According to MACE-MPA-0 (machine-learned potential), AlB₄Fe₄Ga in No. 65 has a formation energy of -0.34 eV per atom. At the HSE06 level, ordered In₀.₅Ga₀.₅As in No. 156 shows a computed smallest direct gap of 0.415 eV. In the lab, In0.5Ga0.5As (alloy, F-43m) shows a band gap of 0.75 eV. According to PBE, HfO₆Sr₂Zr in No. 123 has a computed band gap of 3.49 eV. According to PBEsol, Ba₃O₆Sc₂ in No. 139 has a volume of 16.4 Å³ per atom. At the PBE level, CsCu₃S₂ in No. 164 (-4.5% uniaxial strain along [1-100], other dimensions held) shows a mean distance to the nearest neighbour of 2.391 Å, a shortest distance from Cs to its first shell of neighbours of 3.476 Å and a longest distance from Cs to its first shell of neighbours of 3.603 Å. According to PBE+D3(BJ), wurtzite beryllium telluride in No. 186 has a bulk modulus of 62 GPa. Measurements on BeTe (F-43m) find a bulk modulus of 66.8 GPa. At the HSE06 level, FeAs2 in Pnnm shows a computed band gap of 1.48 eV. In the lab, it shows a band gap of 0.2 eV (marcasite/loellingite type, 300 to 550 K, thermal gap, from slope Eg/2kT, resistivity vs temperature). According to PBE, ZnNaAgSnSe4 in C2 (at 2 GPa) has a hole mass (harmonic mean over directions) of 0.671 m_e. According to PBEsol, C14 Fe₂W (+2.4% shear strain between [0001] and [1-100]) (remark: doubtful) has a net magnetic moment of 0.40 μB per atom. According to optB88-vdW, ordered HfSe₀.₅Te₁.₅ in No. 156 has a volume of 30.3 Å³ per atom. According to HSE03, AgCrHfS4 in P2/m (-0.8% uniaxial strain along [100]) has a largest spin moment on one atom of 3.046 μB. According to r2SCAN, Ti3MoSi3Ge in Pm has a density of states within about 0.2 eV of the Fermi level of 0.576 states/eV per atom.